First-principles data

Compound	Space group	System	Theory	Remark	Result
As2Ga5N2Sb	R3m, rhombohedral	(11-20) face, film thickness 3.7 Å	r²SCAN	-	average nearest-neighbor distance ⟨d_NN⟩ 2.155 Å; slab thickness between the outermost nuclei 3.081 Å; shortest interatomic distance 1.859 Å
Sr4Bi2O	I4mm	(100) surface, 5.0 Å film	DFT-LDA	doubtful: it includes the strain energy of another functional's geometry	surface energy per unit area 0.74 J m-2